Calculated properties

With RPBE//rev-vdW-DF2, we obtain for AlH(CH3)2(ad) → Al(CH3)2(ad) + H(ad) on Al/Co-terminated CoAl(110) precovered with CH3 at 6.6 × 10¹⁴ cm⁻² (surface cell area 0.91 nm²) (remark: this method puts whole depositions too far uphill; the layer rearranges into a higher form than its reference, and a lower one may exist; an adsorbed state may be short-lived) a reaction energy for separately adsorbed reactants and products of -0.02 eV.

Calculations on Al(CH3)Cl* → Al(CH3)* + Cl* over the clean Al-terminated D023-ZrAl3(110) surface with rev-vdW-DF2 (remark: this method puts whole depositions too far uphill) yield a reaction energy for separately adsorbed reactants and products of -0.05 eV.